DFT results

- bare Cu(111), reaction RuO4 → RuO4* (between the inhibitors) at a full inhibitor layer of thiophene (bound by thiophene → C4H3S* + ½ H2; 4.7 per nm²), 1.48 nm² cell, gas at 10 Pa: transition-state theory on optB88-vdW//r²SCAN+rVV10 (remark: not checked against measurements; from a constrained structure, not a true saddle; the inhibitors move aside, over an unknown barrier; the top may be a constrained point on the way into the layer; with estimated vibrations) log10(k_−1/s⁻¹) for the reverse step at 250 °C 2.0, base-10 logarithm of the reactive sticking coefficient, 250 °C -2.2
- bare Ru(0001), reaction HfCp(NMe2)3 → C11H22HfN3* + H* (by C-H scission; HfCp(NMe2)3 = (cyclopentadienyl)tris(dimethylamido)hafnium) at a full inhibitor layer of butyl(dimethylamino)dimethylsilane (bound by SiMe2(nBu)(NMe2) → SiC8H20N* + ½ H2; 1.9 per nm²), 1.57 nm² cell, gas at 10 Pa: transition-state theory on rev-vdW-DF2//r²SCAN+rVV10 (remark: not checked against measurements; a product has no bond to the surface, and might desorb; the inhibitors move aside, over an unknown barrier; with estimated vibrations) log10(k_−1/s⁻¹) for the reverse step at 250 °C 6.2
- pristine TiN(100), reaction Ru(EtCp)(NC4H4) → C11H12NRu* + H* (by C-H scission, on the surface's metal atoms; Ru(EtCp)(NC4H4) = (ethylcyclopentadienyl)(pyrrolyl)ruthenium) at a full inhibitor layer of aniline (bound by aniline → C6H6N* + ½ H2; 4.5 per nm²), less one molecule per cell,, in-plane cell area 1.78 nm², pressure of the gas 10 Pa: transition-state theory on r²SCAN+rVV10 (remark: not checked against measurements; other bonds change too; with estimated vibrations) log10(k_−1/s⁻¹) for the reverse step at 250 °C 10.2
- bare Mo(110) slab, reaction MoCl5 → MoCl4* + Cl* at a full inhibitor layer of 1,3-diisopropylimidazol-2-ylidene (bound by IiPr → C9H15N2* + ½ H2; 2.0 per nm²), in-plane cell area 1.54 nm², pressure of the gas 10 Pa: transition-state theory on rev-vdW-DF2//r²SCAN+rVV10 (remark: not checked against measurements; each molecule is taken to wait as the bound ion; from a constrained structure, not a true saddle; the reference layer relaxed to a lower form; with estimated vibrations) log10(k_−1/s⁻¹) for the reverse step at 400 °C 11.5
- bare W(110) slab, reaction Zr(NMe2)4 → C8H23N4Zr* + H* (by C-H scission; Zr(NMe2)4 = tetrakis(dimethylamido)zirconium) at a full inhibitor layer of aniline (bound by aniline → C6H6N* + ½ H2; 2.7 per nm²), less one molecule per cell,, in-plane cell area 1.48 nm², pressure of the gas 10 Pa: transition-state theory on optB88-vdW//r²SCAN+rVV10 (remark: not checked against measurements; with estimated vibrations) log10(k_−1/s⁻¹) for the reverse step at 250 °C 2.5, base-10 logarithm of the reactive sticking coefficient, 250 °C -6.2
- amorphous HfO2 with 6.7 OH per nm², reaction SiH3Cl → SiH3* + Cl*, 1.19 nm² cell, gas at 10 Pa: transition-state theory on optB88-vdW//r²SCAN+rVV10 (remark: r2SCAN+rVV10 missed its lab check on sticking probabilities; a lower path may exist; an adduct forms first, over the path's highest saddle; one patch of a glass that a learned potential made; other bonds change too) log10(k_−1/s⁻¹) for the reverse step at 250 °C 4.8
- a-Al₂O₃ with a surface OH coverage of 7.2 per nm², reaction C8H11O3Si* + H2 → C8H12O3Si + H* at a full inhibitor layer of trimethoxy(phenyl)silane (bound by SiPh(OMe)3 + H* → SiC8H11O2* + CH4O; 1.8 per nm²), in-plane cell area 1.11 nm², pressure of the gas 10 Pa: transition-state theory on ωB97M-V//r²SCAN+rVV10 (remark: r2SCAN+rVV10 missed its lab check on layers' densities and losses; crowded by its periodic images; one patch of a glass that a learned potential made; other bonds change too; the slab has a lower form; with estimated vibrations) log10(k_−1/s⁻¹) for the reverse step at 250 °C 8.5